Relaxed structures from a DFT study of Li on Ga's site next to Mn on Ga's site in GaN (P63mc)

They can include metastable forms, forms that only their symmetry keeps from distorting, and reference structures, such as a clean host or a free molecule. Many lattices were held, and may come from another functional. Learned potentials proposed many of the starting structures, and made any amorphous part.

A supercell with the defect (34 Ga, 1 Li, 1 Mn and 36 N atoms, charge -1, net moment 3 μB), relaxed in r2SCAN:
72
Lattice="-7.9599 2.7574 5.1846 7.9599 -2.7574 5.1846 4.7759 8.2721 5.1846" pbc="T T T"
N 0.004 1.837 1.926
Ga -1.58 0.92 2.594
Ga 1.621 0.937 2.57
N 6.355 -1.836 4.545
N 1.577 0.911 4.55
N -3.124 3.635 4.525
N 0.017 3.679 4.542
N -1.575 0.904 4.55
N 4.776 0.919 4.556
N 3.184 3.679 4.553
Ga 3.171 1.835 5.15
Ga 4.771 -0.914 5.185
Ga -0.001 1.846 5.178
Ga 6.361 1.842 5.184
Ga -3.174 1.869 5.178
Ga -1.625 4.578 5.172
Ga 1.597 4.599 5.181
Ga 4.771 4.582 5.187
Ga 3.189 7.355 5.188
N 4.782 -0.933 7.13
N -3.173 1.835 7.142
N 6.354 1.84 7.131
N -1.599 4.604 7.136
N 1.589 4.604 7.128
N 4.774 4.583 7.134
N 7.959 4.598 7.143
N 0.007 7.345 7.136
N 3.192 7.35 7.142
N 6.367 7.355 7.113
N 3.137 1.814 7.152
N 0.018 1.871 7.154
N -4.785 4.592 7.186
Ga -3.219 3.699 7.749
Ga -4.78 6.397 7.749
Ga -1.587 0.925 7.781
Mn 1.604 0.931 7.793
Ga 4.779 0.899 7.827
Ga 7.959 0.923 7.771
Ga -0.007 3.713 7.777
Ga 3.169 3.689 7.828
Ga 6.365 3.672 7.786
Ga 9.557 3.679 7.775
Ga -1.599 6.437 7.769
Ga 1.598 6.431 7.786
Ga 4.785 6.426 7.78
Ga 7.963 6.443 7.768
Ga 0.025 9.176 7.787
N 1.462 0.84 9.562
N -0.004 3.696 9.727
N 3.179 3.745 9.712
N 6.374 3.676 9.733
N 9.557 3.686 9.729
N -1.591 6.438 9.726
N 1.586 6.449 9.736
N 4.8 6.439 9.736
N 7.955 6.439 9.728
N -3.19 9.174 9.734
N 0.012 9.183 9.733
Ga -0.007 1.861 10.341
Ga -1.581 10.093 10.343
Li 3.226 1.857 10.355
Ga 1.623 4.583 10.365
Ga 4.748 4.569 10.359
Ga 7.955 4.593 10.367
Ga 3.194 7.343 10.364
Ga 0.001 7.351 10.374
Ga 6.37 7.357 10.376
N 1.587 4.605 12.326
N 4.774 4.603 12.323
N 3.196 7.358 12.323
N 6.399 7.351 12.352
Ga 4.778 6.427 12.97

A supercell with the defect (34 Ga, 1 Li, 1 Mn and 36 N atoms, charge -1, net moment 3 μB), relaxed in HSE06:
72
Lattice="-7.9599 2.7574 5.1846 7.9599 -2.7574 5.1846 4.7759 8.2721 5.1846" pbc="T T T"
N 0.004 1.836 1.925
Ga -1.581 0.918 2.593
Ga 1.621 0.937 2.57
N 6.351 -1.838 4.545
N -1.576 0.902 4.549
N -3.116 3.63 4.522
N 0.019 3.676 4.542
N 1.577 0.912 4.552
N 4.777 0.919 4.559
N 3.184 3.68 4.557
Ga 3.17 1.835 5.145
Ga 4.768 -0.915 5.184
Ga -0.002 1.844 5.179
Ga 6.361 1.843 5.184
Ga -3.173 1.869 5.177
Ga -1.622 4.577 5.17
Ga 1.595 4.597 5.181
Ga 4.771 4.583 5.187
Ga 3.186 7.353 5.186
N 4.782 -0.934 7.13
N -3.175 1.835 7.142
N 6.358 1.84 7.131
N -1.597 4.604 7.137
N 1.588 4.604 7.129
N 4.777 4.586 7.134
N 7.959 4.597 7.143
N 0.007 7.345 7.136
N 3.191 7.349 7.141
N 6.367 7.356 7.111
N 3.141 1.816 7.156
N 0.011 1.871 7.154
N -4.783 4.592 7.201
Ga -3.215 3.698 7.75
Ga -1.589 0.924 7.779
Mn 1.612 0.937 7.804
Ga 4.785 0.897 7.827
Ga 7.961 0.922 7.77
Ga -0.006 3.709 7.776
Ga 3.172 3.696 7.829
Ga 6.366 3.672 7.785
Ga 9.557 3.677 7.774
Ga -4.779 6.399 7.75
Ga -1.598 6.436 7.768
Ga 1.597 6.431 7.785
Ga 4.785 6.429 7.779
Ga 7.964 6.443 7.766
Ga 0.023 9.176 7.784
N 1.45 0.836 9.555
N -0.004 3.695 9.728
N 6.373 3.676 9.733
N 9.555 3.684 9.729
N 3.18 3.756 9.71
N -1.591 6.438 9.727
N 1.584 6.45 9.736
N 4.799 6.442 9.735
N 7.953 6.439 9.727
N -3.192 9.174 9.733
N 0.011 9.184 9.732
Ga -0.018 1.864 10.34
Ga -1.583 10.085 10.342
Li 3.237 1.867 10.364
Ga 1.623 4.584 10.364
Ga 4.749 4.573 10.358
Ga 7.954 4.593 10.365
Ga 3.192 7.343 10.363
Ga 0.002 7.351 10.373
Ga 6.369 7.357 10.376
N 1.588 4.604 12.327
N 4.776 4.603 12.324
N 3.195 7.357 12.323
N 6.397 7.346 12.35
Ga 4.778 6.428 12.967

A supercell with the defect (34 Ga, 1 Li, 1 Mn and 36 N atoms, charge -1, net moment 3 μB), relaxed in PBEsol:
72
Lattice="-7.9599 2.7574 5.1846 7.9599 -2.7574 5.1846 4.7759 8.2721 5.1846" pbc="T T T"
N 0.005 1.837 1.924
Ga -1.58 0.921 2.594
Ga 1.622 0.937 2.571
N 6.355 -1.836 4.544
N 1.578 0.912 4.548
N -3.123 3.634 4.524
N 0.018 3.678 4.541
N -1.574 0.904 4.55
N 4.775 0.92 4.558
N 3.184 3.679 4.554
Ga 4.77 -0.914 5.185
Ga 0 1.845 5.178
Ga 3.169 1.835 5.153
Ga 6.362 1.842 5.184
Ga -3.173 1.869 5.178
Ga -1.624 4.576 5.171
Ga 1.597 4.599 5.18
Ga 4.771 4.581 5.188
Ga 3.189 7.354 5.188
N 4.781 -0.932 7.13
N -3.171 1.836 7.143
N 6.354 1.84 7.131
N -1.599 4.603 7.136
N 1.588 4.606 7.127
N 4.776 4.584 7.134
N 7.959 4.598 7.144
N 0.006 7.347 7.136
N 3.192 7.35 7.142
N 6.369 7.354 7.113
N 3.128 1.814 7.158
N 0.028 1.866 7.154
N -4.785 4.592 7.184
Ga -3.218 3.7 7.75
Ga -4.78 6.397 7.75
Ga -1.583 0.924 7.78
Mn 1.606 0.934 7.796
Ga 4.776 0.899 7.827
Ga 7.959 0.923 7.77
Ga -0.004 3.71 7.776
Ga 3.169 3.692 7.828
Ga 6.365 3.673 7.786
Ga 9.558 3.678 7.775
Ga -1.598 6.437 7.769
Ga 1.597 6.433 7.786
Ga 4.786 6.427 7.781
Ga 7.965 6.443 7.769
Ga 0.023 9.18 7.788
N 1.451 0.827 9.544
N -0.003 3.695 9.726
N 3.179 3.749 9.71
N 6.374 3.676 9.733
N 9.557 3.687 9.729
N -1.59 6.437 9.726
N 4.802 6.44 9.737
N 7.953 6.44 9.73
N 1.585 6.45 9.736
N -3.191 9.172 9.734
N 0.013 9.184 9.734
Ga -0.008 1.861 10.339
Ga -1.582 10.087 10.345
Li 3.222 1.858 10.352
Ga 1.624 4.584 10.364
Ga 4.748 4.57 10.359
Ga 7.954 4.593 10.368
Ga 3.194 7.342 10.364
Ga 0.002 7.351 10.374
Ga 6.369 7.36 10.38
N 1.588 4.604 12.326
N 4.774 4.603 12.323
N 3.196 7.358 12.322
N 6.395 7.361 12.359
Ga 4.777 6.428 12.971

A supercell with the defect (34 Ga, 1 Li, 1 Mn and 36 N atoms, charge -1, net moment 3 μB), relaxed in RPBE:
72
Lattice="-7.9599 2.7574 5.1846 7.9599 -2.7574 5.1846 4.7759 8.2721 5.1846" pbc="T T T"
N 0.005 1.837 1.925
Ga -1.579 0.922 2.594
Ga 1.624 0.938 2.568
N 6.361 -1.834 4.545
N 1.577 0.911 4.546
N -3.15 3.647 4.534
N 0.012 3.68 4.542
N 3.183 3.679 4.548
N -1.576 0.907 4.551
N 4.774 0.921 4.551
Ga 4.773 -0.912 5.183
Ga 0 1.846 5.178
Ga 3.169 1.835 5.151
Ga 6.36 1.841 5.183
Ga -3.175 1.874 5.179
Ga -1.633 4.577 5.17
Ga 1.595 4.599 5.178
Ga 4.77 4.582 5.187
Ga 3.191 7.356 5.189
N 4.782 -0.93 7.13
N -3.17 1.835 7.143
N 6.35 1.839 7.131
N -1.6 4.604 7.135
N 1.59 4.604 7.126
N 4.773 4.583 7.135
N 7.959 4.597 7.145
N 0.007 7.345 7.137
N 3.193 7.351 7.143
N 6.369 7.354 7.114
N 3.132 1.816 7.151
N 0.03 1.868 7.155
N -4.788 4.59 7.156
Ga -3.223 3.701 7.743
Ga -4.781 6.392 7.743
Ga -1.581 0.925 7.78
Mn 1.612 0.937 7.801
Ga 4.772 0.901 7.832
Ga 7.956 0.923 7.77
Ga -0.006 3.712 7.776
Ga 3.169 3.688 7.832
Ga 6.364 3.672 7.786
Ga 9.559 3.678 7.775
Ga -1.599 6.437 7.769
Ga 1.599 6.431 7.786
Ga 4.786 6.426 7.781
Ga 7.966 6.443 7.769
Ga 0.025 9.178 7.788
N 1.484 0.846 9.565
N -0.003 3.696 9.727
N 3.177 3.719 9.72
N 6.373 3.676 9.733
N 9.558 3.687 9.73
N -1.591 6.438 9.727
N 1.587 6.446 9.736
N 4.8 6.436 9.738
N 7.955 6.44 9.731
N -3.188 9.176 9.735
N 0.016 9.182 9.735
Li 3.206 1.849 10.35
Ga 0.001 1.862 10.34
Ga -1.576 10.093 10.346
Ga 1.626 4.579 10.364
Ga 4.744 4.563 10.358
Ga 7.954 4.593 10.367
Ga 0.002 7.349 10.375
Ga 3.194 7.343 10.363
Ga 6.369 7.358 10.381
N 1.586 4.605 12.326
N 4.773 4.604 12.323
N 3.197 7.359 12.322
N 6.397 7.36 12.36
Ga 4.778 6.428 12.971
